DFT results

* a single W adatom on Ir(111) under 1.5% of biaxial tension: PBEsol (remark: not checked against measurements) hopping diffusion barrier E_hop along the lowest-barrier direction 0.690 eV
* wurtzite AlN [P63mc, no. 186], lithium-on-aluminum substitution complexed with an oxygen-on-nitrogen substitution, charge +1, spin 1, about Cs symmetry, nucleus: N with 3 Al at 1.86 Å and 1 Li at 1.98 Å, 3.28 Å from the atom with the most spin: HSE06 a_iso(¹⁴N) 5.15 MHz, ¹⁴N anisotropic hyperfine constant b (A∥ = a + 2b) 2.90 MHz, e²Qq/h (¹⁴N) 0.64 MHz, quadrupole asymmetry parameter 0.40, atomic spin population (Voronoi partitioning) 0.134 electrons, atomic s spin population ρs (PAW sphere) 0.005 electrons
* V_OH defect (one H inside an O vacancy) in amorphous SnO2, at EF = E_CBM, against ½O2 and ½H2: HSE06 (relaxed in HSE06) (remark: a learned potential made the glass; not checked against measurements) standard deviation of the defect formation energy across sites (q = +1) 0.46 eV
* bcc Mo(110) / Ca-terminated CrB-type CaSi(010) junction, bottom-to-top order, 15:6 surface-cell match, maximum strain 0.5%, 19° twist between close-packed rows of successive crystals: r²SCAN + Landauer transport (remark: this method missed its lab check on sharp joins of pure metals; an idealized interface; a layer is distorted or partly rebuilt; may not be converged; sensitive to the cell, as the crystal has few channels; a lower structure may exist) specific resistance (resistance × area) 14.7 fΩ m², mean electron reflection probability for incidence from the upper CaSi 66.4 %, Landauer conductance per unit cross-sectional area 0.05487 ×10¹⁵ S/m²
* amorphous 2:3:1 indium-gallium-zinc oxide, O atom (bonded to 3 In and 1 Ga at 1.95 to 2.32 Å), pristine, quenched model 4: HSE06 on r²SCAN geometries (remark: such values missed their lab check; a learned potential made the glass; the sign means little, as η is near 1) electric quadrupole coupling constant C_Q of the O-17 nucleus -3.44 MHz
* amorphous In-Ga oxide (In:Ga = 1:5), Ga atom (bonded to 5 O; 3.43 Å from the defect) at an O vacancy holding one H (charge +1; as H on metal; the missing O was bonded to 3 Ga; nearest metals Ga at 1.7 Å, Ga at 2.1 Å, Ga at 2.2 Å, Ga at 3.4 Å and Ga at 3.6 Å): LAK on r²SCAN geometries (remark: such values missed their lab check; a learned potential made the glass; the structure isn't a minimum in HSE06; the sign means little, as η is near 1) ⁷¹Ga quadrupolar coupling constant C_Q -18.6 MHz
* (101) surface of α-cristobalite SiO2 with 4.9 Q³ silanols/nm², band of the C-H stretch of CH2 bonded to two C (mixed with the symmetric C-H stretch of CH2 bonded to two C; one mode per cell) at the reacting site after the step O-H* + Ir(EtCp)(cod) → O-Ir(cod)* + EtCpH (cod = 1,5-cyclooctadiene), cell area 1.6 nm²: PBEsol (remark: not checked against measurements; another conformer than in r2SCAN+rVV10; the product may have lower forms) integrated IR absorption intensity per cell, polarised along the surface normal 3.6 km/mol
* Au(100) + 8.9 I/nm² (adsorbed on the bare surface), reaction I(g) → I(surface), 1.34 nm² surface cell: RPBE//r²SCAN+rVV10 (remark: r2SCAN+rVV10 missed its lab check; a rebuilt layer, which a real surface needn't reach) average reaction energy from zero to this coverage -1.34 eV
* Ta-site Mg in amorphous TaC, arithmetic mean over sites: r2SCAN (remark: not checked against measurements; a learned potential made the glass; some hops don't start from their lowest state; only 2 sites gave a value; sites were chosen for an easy hop of the host's atom) solute–vacancy binding energy for an adjacent Ta vacancy (positive = attraction) 0.09 eV
* Si [Fd-3m, no. 227], substitutional Be on the Si site at the 90° Shockley partial dislocation, Burgers vector 1/6⟨112⟩, line along ⟨110⟩, glide plane (111), core structure: glide set, with the double-period reconstruction, one defect per 15.4 Å of line: r2SCAN shortest interatomic distance from Be in the bulk crystal (charge state -2) 2.21 Å, Lowdin charge of Be, bulk defect in charge state -2 1.36 e
* α-Al2O3 [R-3c, no. 167], diffusion of interstitial vanadium, path: the lowest for long-range travel along one line, charge +2: PBEsol (remark: not checked against measurements) diffusion energy barrier 3.38 eV, ΔVm (> 0 if the migration barrier rises under compression) 6.9 Å3
* amorphous ternary oxide containing indium and gallium in a mole ratio of 1 to 1, O atom (bonded to 1 In and 2 Ga; 2.64 Å from the defect) at an O vacancy with one H 2.6 Å away (charge -1; as H on metal; the missing O was bonded to 2 In and 1 Ga; the metals nearest to the vacant site are Ga at 1.6 Å, In at 1.9 Å, In at 2.0 Å, Ga at 3.6 Å and In at 3.7 Å): LAK on r²SCAN geometries (remark: such values missed their lab check; a learned potential made the glass; metals trap two of the electrons, and in HSE06 such forms are almost never as stable as charge +1) electric quadrupole coupling constant C_Q of the O-17 nucleus 3.04 MHz
* Si nitride Si-N bond cleavage by H2F3⁻ (Si(NH2)(OH)2-N(SiH3)2 cluster, aqueous phase), with 3 extra explicit water molecules and 1 M etchant, via an associative route: LC-ωPBE-D3(BJ)/SMD//B3LYP-D4 (remark: this method missed its lab check) ΔG of the reactant complex vs. separated reactants (25 °C) 0.4 kJ/mol, ΔG of TS1 for Si-F bond formation at 25 °C with respect to the separate reactants 22.2 kJ/mol, ΔG of the first intermediate (adduct) vs. separated reactants at 25 °C -23.5 kJ/mol, G_rel of the second TS (H transfer and Si–F bond formation, 25 °C, zero at the isolated reactants) 8.1 kJ/mol, Gibbs free energy of the second intermediate (adduct) relative to the separated reactants at 25 °C -16.1 kJ/mol, G_rel of the 3rd TS (2 H transfers, T = 25 °C, separated reactants as reference) 6.7 kJ/mol
* monoclinic ZrO2, hafnium-on-zirconium substitution complexed with a nitrogen-on-oxygen substitution, q = +2, 3-coordinate O site, point group C1: r2SCAN nitrogen–oxygen bond distance in the defect center 1.389 Å, total magnetic moment (spin contribution) 1 Bohr magnetons
* hydroxylated monoclinic HfO2(-111), with 2.3 terminal OH and 2.3 bridging OH per nm², band of the Ta-O stretch of O bonded to Hf and Ta (one mode per cell) at the reacting site after the step O-H* + TaCl5 → O-TaCl4* + HCl, 1.3 nm² cell: r²SCAN+rVV10 (remark: such values missed their lab check in r2SCAN+rVV10; the product may have lower forms) harmonic frequency ω 808 cm^-1, harmonic frequency with H replaced by D 809 cm^-1
* sinoite (Si2N2O), boron-on-silicon substitution complexed with a carbon-on-nitrogen substitution, lowest formation energy configuration for each q: HSE06 (remark: the pair may not be bound; the supercell may bias an open shell's anisotropy; its two charges lie on unlike sites or axes; not checked against measurements) CTL (-1/-2) referenced to the valence band edge, cell volume changed hydrostatically by -1.5% 4.125 eV, CTL (-1/-2) referenced to the valence band edge, cell volume changed hydrostatically by +1.5% 4.036 eV, (-1/-2) charge transition level above the VBM at -2% biaxial strain in the (001) plane 4.252 eV, (-1/-2) charge transition level above the VBM at +2% biaxial strain in the (001) plane 3.959 eV, defect level E(-1/-2) − Ev, uniaxially stressed along [100] to -1% strain 4.116 eV, defect level E(-1/-2) − Ev, uniaxially stressed along [100] to +1% strain 4.038 eV
* amorphous 3:1:1 indium-gallium-zinc oxide, Ga atom (bonded to 4 O; 3.56 Å from the defect) at an O vacancy holding one H (charge -1; as H on metal; the missing O was bonded to 4 In; nearest metals In at 2.2 Å, In at 2.3 Å, In at 2.5 Å, In at 2.6 Å and Ga at 3.5 Å): r2SCAN (remark: not checked against measurements; a learned potential made the glass; it may ionize in a larger cell; metals trap two of the electrons, and in HSE06 such forms are almost never as stable as charge +1; without the cell's charged background, about 0.2 eV higher per unit of positive charge; with the core hole its sign may differ) Ga 1s BE shift (initial state only) vs. mean Ga BE of the defect-free film 0.47 eV, initial-state gallium 1s core-electron binding energy minus that of the same atom without the defect 0.10 eV
* lone O2 molecule on free-standing 2D h-BN with a tetravacancy of one N and its three neighbours, the pore rim of 6 atoms each carrying one H: transition-state theory on HSE06-D3(BJ) on r²SCAN+rVV10 geometries (remark: not checked against measurements; rough, by a factor of ten or more; no tunnelling) log10 k (through-sheet barrier-crossing rate k in s⁻¹ per opening, from gas at 1 bar, 25 °C) -14.6, log10 k (through-sheet barrier-crossing rate k in s⁻¹ per opening, from gas at 1 bar, 400 °C) -3.6
* S substituting for Ir at the metastable form of the coincidence interface of IrAl(110) with O-terminated α-quartz SiO2(0001), 1 solute per 1.27 nm², 10:6 surface unit cell match, twist angle 0°, SiO2 strain 1.4% and -0.6%: r2SCAN (remark: this method missed its lab check; an idealized interface, with no sites tried inside the SiO2; the partner has distorted; the clean interface may be only metastable; the host has moments that may be an artifact; the fracture surfaces are metastable; the conductor would break within itself first; the bare oxygen-rich face may have a lower form) change in Griffith work of interfacial separation per solute atom (Rice-Wang, negative if embrittling), solute on the IrAl fracture surface -1.56 eV, change in interfacial work of separation ΔW_sep per area, solute on the IrAl side after fracture -0.20 J/m^2
* the reaction HCOOH* → COOH* + H* on Mo(321) precovered with 3.0 (CH3)3CN per nm², 1.67 nm² cell: rev-vdW-DF2 (remark: this method missed its lab check on clean surfaces' barriers; the layer rearranges into a lower form than its reference; the layer has a lower arrangement that the search missed; counts from the reactant's rearranged layer; the search may have missed a lower arrangement of the layer) activation barrier relative to the adsorbed reactant 0.15 eV, reverse Ea relative to isolated adsorbed products 0.91 eV
* amorphous ternary oxide containing indium and gallium in a mole ratio of 2 to 1, O atom (bonded to 2 In and 1 Ga; 3.72 Å from the defect) at interstitial H (charge -1; as H on metal; nearest metals In at 1.7 Å, Ga at 2.6 Å, In at 2.8 Å, In at 3.0 Å and In at 3.4 Å): LAK on r²SCAN geometries (remark: such values missed their lab check; a learned potential made the glass; usually not the lowest form at this charge; includes a lasting rearrangement of the glass) electric quadrupole coupling constant C_Q of the O-17 nucleus 4.35 MHz
* MgO [Fm-3m], Hg on Mg's site, net spin 0 μB at charge 0 and 1 μB at charge -1: HISS mass-weighted atomic displacement between the relaxed 0 and -1 charge states 1.27 amu^½ Å, ΔR_max between charge states 0 and -1 0.10 Å
* BiSbTe3 [P2/m], Ge on Sb's site, an ordered alloy: r²SCAN+rVV10 germanium Bader net charge at a total defect charge of -1 0.43 e
* amorphous ternary oxide containing indium and zinc in a mole ratio of 2 to 1, In atom (neighbours O at 2.14, 2.14, 2.15, 2.20, 2.29 and 2.31 Å; nearest metal Zn at 2.98 Å; 2.65 Å from the defect) at interstitial H (charge +1; as a hydroxyl; nearest metals Zn at 2.4 Å, In at 2.5 Å, In at 2.6 Å, In at 2.7 Å and Zn at 2.8 Å): LAK ΔSCF on r²SCAN geometries (remark: not checked against measurements; a learned potential made the glass; without the cell's charged background, about 0.2 eV higher per unit of positive charge) ΔBE(In 3d) relative to the In mean in the defect-free film 0.11 eV
* YAG (Y3Al5O12) [Ia-3d, no. 230], calcium-on-yttrium substitution: DD-RSH-CAM (remark: a lower state may be missing; a charge may not be stable; this method missed its lab check on levels) E_ZPL (electron capture, initial charge 0) 6.02 eV, relaxation energy for electron capture in charge state 0 1.56 eV, average phonon energy for electron capture in charge state 0 67 meV, lower-bound Huang-Rhys factor for capture of an electron by the defect with charge 0 23.1, classical activation energy for non-radiative electron capture by a centre of charge 0 3.18 eV, photoluminescence peak energy for radiative recombination of a conduction-band electron with the defect in charge state 0 4.46 eV
* splitting of surface-bound SiICH3 into surface-bound SiCH3 and one iodine adatom on the silicon/titanium-terminated (131) face of C54 TiSi2 (a-axis shortest, c-axis longest): rev-vdW-DF2 Si-I separation at the saddle point for the dissociating bond 2.86 Å, ν_imag of the transition state (magnitude, slab frozen) 41 cm^-1, net charge on the adsorbate at the saddle point (Bader partitioning) -0.38 e, E_ZPE(TS) − E_ZPE(IS) 0.00 eV
* Al(C2H5)3 adsorbed on Al/Ni-terminated NiAl(110) precovered with 1.2 iPr-dad per nm², 1.64 nm² cell, iPr-dad: 1,4-diisopropyl-1,4-diazabutadiene: rev-vdW-DF2 (remark: this method missed its lab check on clean surfaces) binding energy to the surface (negative if bound) -1.20 eV
* hexagonal La2O3 [P-3m1], Ge on La's site next to interstitial O, charge -1, C1 but nearly Cs symmetry, local vibrational mode: the 3rd highest of 5, mostly of atoms other than the defect's O: r2SCAN (remark: its lab check passed, but had no case like this; the structure may be metastable in r2SCAN; the structure changed as it relaxed) harmonic frequency ω 652 cm^-1
* reaction Ti(CH3CH(CH3)O)2* → TiO(CH3CH(CH3)O)* + CH3CHCH3* on N/Ti-terminated TiN(100): rev-vdW-DF2 (remark: the barrier may be too low, as DFT didn't follow the whole path) C-O separation at the saddle point for the dissociating bond 1.98 Å, ν_imag of the transition state (magnitude, slab frozen) 456 cm^-1, net charge on the adsorbate at the saddle point (Bader partitioning) -0.19 e, E_ZPE(TS) − E_ZPE(IS) -0.10 eV
* SiH3–Cl bond-breaking step SiH3Cl* → SiH3* + Cl* on Si-terminated NbSi2(10-12) with 7.8 CH3O nm⁻² preadsorbed, surface cell area 1.53 nm²: harmonic transition-state theory on optB88-vdW//rev-vdW-DF2 (remark: the same calculation in rev-vdW-DF2 missed its lab check on clean surfaces' barriers; the surface itself rearranges; an adsorbed state may be short-lived; it may split as it lands; the saddle has no imaginary mode on a rigid slab; the layer rearranges into a higher form than its reference, and a lower one may exist; the barrier may be too low, as DFT didn't follow the whole path) log10(kf/s⁻¹) at 200 °C -11.1, log10(kf/s⁻¹) at 300 °C -7.5, log10(kf/s⁻¹) at 400 °C -4.9
* rock salt ZnO with Li on 8.33% of the cation sites and B on 8.33% of the cation sites, stress-free, one quasi-random Zn40Li4B4O48 cell: HSE06 on r²SCAN+rVV10 geometries (remark: not checked against measurements) VBM position with the wurtzite VBM as zero, anion-aligned -0.15 eV, conduction band edge position relative to the wurtzite conduction band edge, aligned at the anions 0.24 eV
* amorphous ternary oxide containing gallium and zinc in a mole ratio of 1 to 2, O atom (neighbours Ga at 1.91 Å (which has 4 O), Zn at 1.97 Å (4 O), Zn at 2.09 Å (4 O), Zn at 2.21 Å (4 O)), non-defective cell, melt-quench realization 5, spectrum broadened by 1 eV, photon energies calibrated using the experimental ZnO peak: r²SCAN with half a core hole (remark: not checked against measurements; a learned potential made the glass) peak absorption cross section at the oxygen K edge (1st peak out of 3) 1.36 Mb, absolute height of the 2nd of 3 peaks in the oxygen K-edge absorption spectrum 1.38 Mb, O K-edge absorption cross section at the 3rd of 3 peaks 0.51 Mb